First-principles data

Formula; Functional; Result
Σ3 (110) twist boundary in molybdenum with interstitial oxygen at position 2; PET-MAD (a learned potential); "segregation energy per point defect -1.91 eV; grain boundary formation energy -0.798 J m-2; grain boundary excess volume 0.291 Å"
As for Si in plane 5 (site 2, with 3 Ge and 1 Si as neighbours) at a contact of amorphous Ni0.50(Si,Ge)0.50 on Si0.5Ge0.5, sample 4; HSE06 + SOC; "segregation energy with respect to a bulk site -0.726 eV; ΔΦBn -1.07 eV"
chemisorbed O on 1 ML of Tc on Au-covered Pd(111) strained by +4%; r2SCAN (VASP); "energy of adsorption of oxygen at 1/4 ML surface coverage -4.25 eV; adsorption energy E_ads of the O added between 1/4 and 1/2 ML -4.26 eV; differential O adsorption energy from 1/2 to 1 ML -3.49 eV"
molybdenum (110) surface with adsorbed O from an O₂ exposure of 3 × 10⁻⁶ Torr·s at 350 K; kinetic Monte Carlo on r2SCAN (our DFT code); oxygen coverage θO 0.092 ML